Computed values

When C22H15NOS in No. 2 is calculated with r2SCAN+rVV10, the energy separation between the two highest valence bands is 0.07 eV.
When Y3BS2 in No. 70 is calculated with DFT-r2SCAN, the real part of the dielectric constant at a wavelength of 633 nm is 2.2 and the absorptive part ε2 of the complex permittivity for 633 nm light is 7.9.
When Mn2RhPt in No. 139 is calculated with DFT-r2SCAN, the maximum spin moment within an atomic sphere is 3.91 μ_B.
We ran DFT-r2SCAN on LaYAuZn in No. 99 and found that its absorption cross section per unit volume of a small sphere in water from 400 to 700 nm is 24 μm²/μm³ and its absorption cross section per unit volume of a small sphere in water from 700 to 1350 nm is 5.7 μm²/μm³.
We ran DFT-r2SCAN on TaPdPtCu in No. 119 and found that its density of states at the Fermi level is 0.37 per eV per atom.
When BaBe2Si2O7 in No. 62 is calculated with DFT-r2SCAN, the average atomic basin volume of barium from Bader analysis is 23.8 Å3, the average atomic basin volume of beryllium from Bader analysis is 1.4 Å3, the average atomic basin volume of silicon from Bader analysis is 2.7 Å3 and the average atomic basin volume of oxygen from Bader analysis is 14.6 Å3.
When LaAsSe3 in No. 62 is calculated with DFT-r2SCAN, the occupation n_4p per Se atom is 4.4 and the Se 4p-band center vs. VBM (occupied states) is -2.94 eV.
We ran DFT-r2SCAN on Mn2Si in No. 139 (remark: metallic, and in good metals electrons carry most of the heat) and found that its K/G is 1.32, its speed of sound (longitudinal) is 6.12 km s⁻¹, its shear wave velocity is 3.76 km s⁻¹, its average elastic wave velocity vm is 4.15 km s⁻¹, its Debye temperature TD is 540 K and its minimum lattice thermal conductivity is 1.4 W/mK.
We ran r2SCAN+U shifted to the HSE06 gap on Mg3MnO4 in No. 139 and found that its direct absorption onset at α = 1 μm⁻¹ is 4.78 eV, its calculated E_onset − Eg is 1.06 eV, its direct absorption onset at α = 10 μm⁻¹ is 6.20 eV, its optical absorption coefficient for vertical transitions at a wavelength of 589 nm is 0.00 per μm and its ideal PCE at 0.5 μm absorber thickness (direct transitions only) is 0.0 %.
When YHf2Co9 in No. 166 is calculated with DFT-r2SCAN, the worst-axis ρ0λ is 17.4 ×10⁻¹⁶ Ω m² and the transport spin polarisation is 59 %.
We ran DFT-r2SCAN on YMgIn in No. 189 and found that its real part of the dielectric constant at a wavelength of 633 nm is -4.3 and its absorptive part ε2 of the complex permittivity for 633 nm light is 25.
When V4W4Cr in I4/mmm is calculated with DFT-r2SCAN, the Drude plasma frequency is 6.22 eV, the rms electron group velocity at EF is 5.24 ×10⁵ m/s, the resistivity–mean free path product (ρλ) is 7.53 ×10⁻¹⁶ Ω m², the lowest plasma frequency ωp is 5.97 eV, the max. plasma freq. is 6.69 eV and the resistivity–mean free path product along the best axis is 6.44 ×10⁻¹⁶ Ω m².